Simulation summary

Formula  Space group  Case  Method  Remark  Result
AgCu2Al  R-3m  -  PBE  -  average volume per atom 14.1 Å3/atom
GeSe (germanium selenide)  -  nanosheet, +1% biaxial strain in its plane  r2SCAN  -  strain energy 1.247 meV atom⁻¹; mean in-plane stress (σ<sub>xx</sub> + σ<sub>yy</sub>)/2 (negative in compression) 0.484 N/m
SnSSe  P3m1  -  SevenNet-0+D3(BJ) (machine-learned potential)  -  average volume per atom 23.6 Å3/atom
Rh<sub>2</sub>NiCu<sub>2</sub>Al<sub>5</sub>  C2/m  -0.8% uniaxial strain along [010]  RPBE  -  density of states within about 0.2 eV of the Fermi energy 0.331 states/eV per atom; strain energy 0.564 meV atom⁻¹; uniaxial tensile stress (negative in compression) -1.609 GPa
PtPd<sub>3</sub>Si<sub>4</sub>  Pm  +3.6% biaxial strain in the (010) plane, other dimensions held  r2SCAN  -  average nearest-neighbor distance ⟨d<sub>NN</sub>⟩ 2.469 Å; d<sub>min</sub>(Si–first shell) 2.452 Å; distance from Si to its farthest first-shell neighbor 2.906 Å
BiSbSeTe<sub>2</sub>  Cm  -1.6% uniaxial strain along [100]  r²SCAN+D3(BJ)  -  average volume per atom 31.8 Å3/atom
CrTaNb<sub>4</sub>N<sub>6</sub>  P3m1  -  PBE  -  density of states within about 0.4 eV of the Fermi energy 0.288 states/eV per atom; spin polarization P close to the Fermi level 33.95 %; maximum local spin moment 0.695 μ_B
MgCd<sub>3</sub>Zn<sub>2</sub>S<sub>6</sub>  P3m1  -1.5% uniaxial strain along [1-100]  PBE  -  strain energy 0.990 meV atom⁻¹; uniaxial tensile stress (negative in compression) -0.836 GPa
Ni<sub>2</sub>CuPb  P3m1  -  PET-OMat-S (machine-learned potential)  -  enthalpy of formation 0.20 eV atom⁻¹
Co2Si-type dinickel germanide  -  -3% biaxial strain in the (100) plane, other dimensions held  PBE  -  average nearest-neighbor distance ⟨d<sub>NN</sub>⟩ 2.336 Å; d<sub>min</sub>(Ge–first shell) 2.313 Å; distance from Ge to its farthest first-shell neighbor 2.829 Å
Pt<sub>6</sub>GeSi<sub>2</sub>  P31m  +1.5% biaxial strain in the (0001) plane  PBEsol  doubtful: the cell's symmetry or starting geometry may have kept it from a lower structure  cell length c 3.415 Å; mass per unit volume 16.27 g/cm3; average nearest-neighbor distance ⟨d<sub>NN</sub>⟩ 2.437 Å; d<sub>min</sub>(Si–first shell) 2.370 Å; distance from Si to its farthest first-shell neighbor 2.370 Å; ε<sub>⊥</sub> (normal to the (0001) plane) -2.212 %
TaHg<sub>3</sub>  Pm-3m  -  SevenNet-0 (machine-learned potential)  -  enthalpy of formation 0.45 eV atom⁻¹